Simulation summary

At the a mean-field microkinetic model on rev-vdW-DF2 (worse than guessing on published processes) level, thermal-mode ALD Ru on Ru(0001) (precursor: Ru3(CO)12, co-reactant: HCOOH) (doses: 10 Pa for 2 s then 100 Pa for 10 s, with 5 s purges) (remark: this model missed its lab check; the model has no sink for the precursor's carbon, so any that stays limits growth; unlimited, CVD-like growth from an endless supply of gas, with solid C favoured) shows a net Ru atom uptake per ALD cycle at 100 °C of 1.8 atoms/nm², a net Ru atom uptake per ALD cycle at 200 °C of 1200 atoms/nm², a net Ru atom uptake per ALD cycle at 300 °C of 160000 atoms/nm² and a net Ru atom uptake per ALD cycle at 400 °C of 140000 atoms/nm².

According to a mean-field microkinetic model on rev-vdW-DF2 (worse than guessing on published processes), RuSi thermal ALD (RuF5/purge/SiH4/purge) on RuSi(110) (CsCl-type, Ru/Si-terminated) (doses: 10 Pa for 2 s then 100 Pa for 10 s, with 5 s purges) (remark: this model missed its lab check; some by-products' volatility is assumed; saturation is unsure, as dense layers rebuild the surface; by-products leave only because the model's crowding weakens their binding; self-limited growth, off the film's composition; the amount may depend on the film's assumed reach; the outcome rests on a by-product's vapour pressure, which is very unsure) has a net Ru atom uptake per ALD cycle at 100 °C of 12 atoms/nm² and a net Si atom uptake per ALD cycle at 100 °C of 19 atoms/nm².